First-principles data

- NaFe$_2$O$_4$ in P-1: r2SCAN+U density 3.94 g/cm³, energy above competing phases 56 meV/atom
- Sr2ScPaO6 in I4/m: DFT (r2SCAN) density 6.22 g/cm³, energy above competing phases -59 meV/atom, cohesive energy 6.73 eV/atom
- KFeCl$_4$ in Pm: r2SCAN+U+rVV10 density 2.26 g/cm³, energy above competing phases 23 meV/atom
- YMn7O12 in Im-3, cubic: r2SCAN+U density 5.38 g/cm³, energy above competing phases 49 meV/atom, states at Fermi level 0.15 per eV per atom
- Na2NiO2 in Immm: r2SCAN+rVV10 density 3.79 g/cm³, energy above competing phases 8 meV/atom, cohesive energy 3.98 eV/atom
- Fe2Ir in P-3m1: DFT (r2SCAN) density 12.91 g/cm³, energy above competing phases 5 meV/atom, cohesive energy 5.66 eV/atom, states at Fermi level 0.30 per eV per atom
- Hf$_6$Ti$_2$P in P-62m, without spin polarization: DFT (r2SCAN) density 11.10 g/cm³, cohesive energy 5.97 eV/atom, states at Fermi level 0.77 per eV per atom
- InAlO$_3$ in R3c: DFT-PBE density 5.98 g/cm³, energy above competing phases 68 meV/atom, cohesive energy 5.22 eV/atom
- LiPdVO$_4$ in Imma: DFT (r2SCAN) density 4.28 g/cm³, energy above competing phases 88 meV/atom, cohesive energy 4.99 eV/atom
- LuFeNi in Imma: DFT (r2SCAN) density 10.52 g/cm³, energy above competing phases 44 meV/atom, cohesive energy 4.81 eV/atom, states at Fermi level 0.68 per eV per atom
- Nb$_2$VC$_2$ in R-3m: DFT (r2SCAN) density 7.20 g/cm³, energy above competing phases 84 meV/atom, cohesive energy 7.11 eV/atom, states at Fermi level 0.38 per eV per atom
- 2H-WTe$_2$: r2SCAN+rVV10 density 9.46 g/cm³, energy above competing phases 30 meV/atom, cohesive energy 4.55 eV/atom; vs observed: WTe2 (Pmn21): density 9.43 g/cm³
- Rb$_2$BeP$_2$ in Cmc2$_1$: DFT (r2SCAN) density 3.15 g/cm³, energy above competing phases 46 meV/atom, cohesive energy 2.93 eV/atom
- Sr2CrRuO6 in R-3, rhombohedral: DFT (r2SCAN) density 5.91 g/cm³, cohesive energy 5.41 eV/atom
- Mg$_3$TeS$_2$ in Pnma: DFT (r2SCAN) density 2.72 g/cm³, energy above competing phases 53 meV/atom, cohesive energy 3.64 eV/atom
- TiFeNiGa in F-43m: DFT (r2SCAN) density 7.71 g/cm³, cohesive energy 4.62 eV/atom, states at Fermi level 0.426 per eV per atom